KTi2TaS6 (space group P-31m, trigonal) / r²SCAN+rVV10 / energy width ΔE of the transparent range above the lowest plasmon resonance 0.00 eV / hyperbolic bandwidth 0.65 eV / chroma √(a*² + b*²) 29 / lightness in CIE L*a*b* colour space 63 / a* value 1 / b* (yellowness/blueness) 29
hexagonal AgS (space group P6$_3$/mmc) / r2SCAN / energy width ΔE of the transparent range above the lowest plasmon resonance 0.00 eV / hyperbolic bandwidth 0.83 eV / chroma √(a*² + b*²) 17 / lightness in CIE L*a*b* colour space 42 / a* value 15 / b* (yellowness/blueness) -9